Simulation summary

Li2MgTl (space group Fm-3m) | DFT-PBE | theoretical band gap 0.00 eV
ordered Cs0.875Li0.125Si (space group No. 205) | DFT-r2SCAN | E_form -0.19 eV per atom
Li3Ta4S8 (space group No. 164) | DFT-r2SCAN | atomic volume 16.6 A^3/atom
KOsF6 (space group No. 148) | r2SCAN+rVV10 | maximum local magnetic moment 1.41 μB | μ_0M_s 0.00 T | energy advantage of parallel spin alignment over the best alternative arrangement -1 meV per magnetic atom
CaMgNiH4 (space group No. 198) | r2SCAN+rVV10 | theoretical band gap 2.16 eV
VB3O6 (space group No. 11) | r2SCAN+U | atomic volume 11.4 A^3/atom
TlPrTe2 (space group No. 166) | DFT-HSE06 (remark: 4f levels left out) | theoretical E_g (direct) 1.82 eV
Cu2ZnWO5 (space group No. 85) | DFT-r2SCAN | D_calc 6.72 g cm⁻³ | energy relative to competing phases 159 meV atom⁻¹ | energy of cohesion 4.93 eV per atom